Computed values

Formula	Space group	Functional	Modulus of elasticity in shear [GPa]	Tensile modulus [GPa]
Co2Ir	Cmcm	DFT-r2SCAN	107	277